Calculations on ordered YGa₁.₅Al₀.₅ [Fmmm] with r2SCAN yield a reflectivity at 450 nm of 45 %, a reflectivity at 550 nm of 43 %, a reflectivity at 633 nm of 49 % and a reflectivity at 650 nm of 50 %.
With r2SCAN, we obtain for Ti₂Pt₉Zn [P4/mmm] a reflectivity at 450 nm of 63 %, a reflectivity at 550 nm of 65 %, a reflectivity at 633 nm of 62 % and a reflectivity at 650 nm of 62 %.
With r2SCAN, we obtain for Sc₄MnRh₅ [P4/mmm] a reflectivity at 450 nm of 34 %, a reflectivity at 550 nm of 44 %, a reflectivity at 633 nm of 58 % and a reflectivity at 650 nm of 59 %.
With r2SCAN, we obtain for YZr2Cu4Ge4 [Immm] a reflectivity at 450 nm of 50 %, a reflectivity at 550 nm of 50 %, a reflectivity at 633 nm of 51 % and a reflectivity at 650 nm of 51 %.
Calculations on Y3Ir7Si4 [C2/m] with r2SCAN yield a reflectivity at 450 nm of 50 %, a reflectivity at 550 nm of 50 %, a reflectivity at 633 nm of 54 % and a reflectivity at 650 nm of 54 %.
Calculations on BaMnZnP [P4/nmm] with r2SCAN+rVV10 yield a reflectivity at 450 nm of 41 %, a reflectivity at 550 nm of 38 %, a reflectivity at 633 nm of 41 % and a reflectivity at 650 nm of 43 %.
With r2SCAN, we obtain for ZrNiAs₂ [P4/nmm] a reflectivity at 450 nm of 58 %, a reflectivity at 550 nm of 58 %, a reflectivity at 633 nm of 59 % and a reflectivity at 650 nm of 59 %.
With r2SCAN, we obtain for Dy₄RhCd [F-43m] a reflectivity at 450 nm of 58 %, a reflectivity at 550 nm of 54 %, a reflectivity at 633 nm of 51 % and a reflectivity at 650 nm of 51 %.
With r2SCAN+rVV10, we obtain for Zr₃BiTe [P2₁/m] a reflectivity at 450 nm of 43 %, a reflectivity at 550 nm of 45 %, a reflectivity at 633 nm of 49 % and a reflectivity at 650 nm of 50 %.
Calculations on Mg2PtAl3 [P63/mmc] with r2SCAN yield a reflectivity at 450 nm of 63 %, a reflectivity at 550 nm of 64 %, a reflectivity at 633 nm of 60 % and a reflectivity at 650 nm of 58 %.
Calculations on Sc₄RhAg [F-43m] with r2SCAN yield a reflectivity at 450 nm of 50 %, a reflectivity at 550 nm of 60 %, a reflectivity at 633 nm of 57 % and a reflectivity at 650 nm of 56 %.
Calculations on Sr₂Ca₃Mg [Cmmm] with r2SCAN yield a reflectivity at 450 nm of 59 %, a reflectivity at 550 nm of 69 %, a reflectivity at 633 nm of 75 % and a reflectivity at 650 nm of 75 %.
Calculations on La3Ga5 [Cmcm] with r2SCAN yield a reflectivity at 450 nm of 49 %, a reflectivity at 550 nm of 53 %, a reflectivity at 633 nm of 55 % and a reflectivity at 650 nm of 55 %.
Calculations on Ca₃Cu₂Ge₄ [C2/m] with r2SCAN yield a reflectivity at 450 nm of 49 %, a reflectivity at 550 nm of 40 %, a reflectivity at 633 nm of 40 % and a reflectivity at 650 nm of 41 %.
With r2SCAN, we obtain for Mg₆CuAg [I4/mmm] a reflectivity at 450 nm of 87 %, a reflectivity at 550 nm of 85 %, a reflectivity at 633 nm of 83 % and a reflectivity at 650 nm of 82 %.
With r2SCAN, we obtain for Sr₄PdPt [P4/mmm] a reflectivity at 450 nm of 38 %, a reflectivity at 550 nm of 74 %, a reflectivity at 633 nm of 68 % and a reflectivity at 650 nm of 67 %.
With r2SCAN, we obtain for ordered K₀.₅Na₁.₅ZnGe [Pm] a reflectivity at 450 nm of 48 %, a reflectivity at 550 nm of 49 %, a reflectivity at 633 nm of 45 % and a reflectivity at 650 nm of 45 %.
Calculations on Mg4NiPd3 [R-3m] with r2SCAN yield a reflectivity at 450 nm of 51 %, a reflectivity at 550 nm of 66 %, a reflectivity at 633 nm of 69 % and a reflectivity at 650 nm of 69 %.
With r2SCAN+rVV10, we obtain for La₃ZnN [P4/mbm] a reflectivity at 450 nm of 52 %, a reflectivity at 550 nm of 53 %, a reflectivity at 633 nm of 57 % and a reflectivity at 650 nm of 57 %.
With r2SCAN, we obtain for Nb2Te [C2/m] a reflectivity at 450 nm of 50 %, a reflectivity at 550 nm of 52 %, a reflectivity at 633 nm of 53 % and a reflectivity at 650 nm of 53 %.
With r2SCAN, we obtain for Ru₄AlGe₃ [P4/mmm] a reflectivity at 450 nm of 50 %, a reflectivity at 550 nm of 44 %, a reflectivity at 633 nm of 41 % and a reflectivity at 650 nm of 41 %.
With r2SCAN, we obtain for Sc₅SiSe₅ [C2/m] a reflectivity at 450 nm of 33 %, a reflectivity at 550 nm of 32 %, a reflectivity at 633 nm of 31 % and a reflectivity at 650 nm of 31 %.
With r2SCAN, we obtain for Sr₂Pd₆SiB [R-3m] a reflectivity at 450 nm of 47 %, a reflectivity at 550 nm of 54 %, a reflectivity at 633 nm of 48 % and a reflectivity at 650 nm of 46 %.
Calculations on BaAuGe₃ [I4mm] with r2SCAN yield a reflectivity at 450 nm of 56 %, a reflectivity at 550 nm of 54 %, a reflectivity at 633 nm of 58 % and a reflectivity at 650 nm of 59 %.